Simulation summary

According to rev-vdW-DF2//r2SCAN+rVV10, the reaction La(OCH3)3* + 3 H* (on O) → La vacancy holding 3 H + La(OCH3)3(g) at a top La atom (originally bonded to 6 O) on clean (0001)-oriented surface of La2O3 in the hexagonal phase (1.20 nm² supercell) (remark: not checked against measurements) has an E_des(etch product) of 4.14 eV.

According to RPBE//r2SCAN+rVV10, the reaction ZnH* + F* → Zn vacancy + ZnHF(g) at a top Zn atom (originally bonded to 4 F and 1 O) on fluorinated wurtzite ZnO(10-10) with 11.9 F/nm² (1.34 nm² supercell) (remark: not checked against measurements; a state may be metastable; the surface is metastable, as it has a lower form) has an E_des(etch product) of 0.86 eV.

According to HSE06-D3(BJ)//r2SCAN+rVV10, the reaction Hf(C2H5)3* + F* → Hf vacancy + HfF(C2H5)3(g) at a top Hf atom (originally bonded to 5 F and 1 O) on amorphous HfO2 with 6.7 F/nm² (1.19 nm² supercell) (remark: not checked against measurements; one patch of a glass that a learned potential made; the surface is metastable, as it has a lower form) has an E_des(etch product) of 3.69 eV.

At the HSE06-D3(BJ)//r2SCAN+rVV10 level, the reaction Li(CO)2* + F* → Li vacancy + LiF(CO)2(g) at a top Li atom (originally bonded to 5 F) on LiF(100) (1.18 nm² cell) (remark: not checked against measurements; a state may be metastable) shows an E_des(etch product) of 2.19 eV.

According to r2SCAN+rVV10, the reaction Cu(py)* + 2 Cl* → Cu vacancy + CuCl2(py)(g) (py = pyridine) at a top Cu atom (originally bonded to 4 Cl) on CuCl2(001) (1.67 nm² cell) (remark: not checked against measurements; a lower magnetic state may exist; a state may be metastable) has an E_des(etch product) of 2.39 eV.

At the ωB97M-V//r2SCAN+rVV10 level, the reaction Sn(acac)* + 3 F* → Sn vacancy + SnF3(acac)(g) at a top Sn atom (originally bonded to 6 F) on SnF4(001) (1.65 nm² supercell) (remark: not checked against measurements) shows an E_des(etch product) of 4.46 eV.

According to HSE06-D3(BJ)//r2SCAN+rVV10, the reaction CoH* + Cl* → Co vacancy + CoHCl(g) at a top Co atom (originally bonded to 5 Cl) on CoCl2(10-14) (1.49 nm² supercell) (remark: not checked against measurements; a structure isn't fully relaxed; another spin state is close in energy) has an E_des(etch product) of 2.82 eV.

According to r2SCAN+rVV10, the reaction HfI* + 3 F* → Hf vacancy + HfF3I(g) at a top Hf atom (originally bonded to 6 F) on HfF4(100) (1.52 nm² supercell) (remark: not checked against measurements) has an E_des(etch product) of 3.57 eV.